When Ti2CO (space group C2/m) is calculated with r2SCAN, the V/N is 10.0 A^3/atom.
When Mn2Ge (space group P63/mmc) is calculated with r2SCAN, the V/N is 14.4 A^3/atom.